DFT results

r2SCAN meta-GGA gives a Mn substitutional on Ga paired with a Si substitutional on Ga in hexagonal GaN (charge +1, Cs symmetry, local vibrational mode: the 2nd highest of 8) (remark: may lie within the host's longitudinal optical band) a mode kinetic energy fraction on N at 1.78 Å from the defect Si atom (higher value of 2 such neighbors) of 0.32, a proportion of the vibrational mode's kinetic energy localised on the silicon of the defect of 0.25, a fractional contribution to the mode's kinetic energy from the smaller contributor of 2 nitrogen atoms 1.78 Å from the defect's silicon of 0.22 and an inclination to the c axis of the motion of the silicon atom in the defect of 88 degrees.

r2SCAN meta-GGA gives a P-on-In antisite defect in zinc blende InP in #216 (charge +1, Td symmetry, local vibrational mode: the 2nd highest of 4, mostly of atoms other than the defect's P, 3-fold degenerate, in a phonon gap) (remark: the structure changed as it relaxed; the cell may be too small) a highest proportion of the mode's vibrational kinetic energy localised on any one of the 3 P neighbours 2.35 Å from the P of the defect of 0.24, a fractional contribution to the mode kinetic energy from one P neighbor 2.36 Å from the defect's P of 0.22, a fraction of the mode's kinetic energy on one P atom 2.35 Å from the defect P (2nd largest among 3 such atoms) of 0.20 and a mode kinetic energy fraction on the 3rd largest contributor of the 3 P neighbours 2.35 Å from the defect's P of 0.19.